Formula, Symmetry, Method, Density of states within about 0.2 eV of the Fermi level [states/eV per atom], Mean Fermi velocity [10⁵ m/s]
HfPd2Au, P4/mmm, HSE06, 0.248, 8.298
AgAuSn, F-43m, r²SCAN+SOC, 0.363, 11.29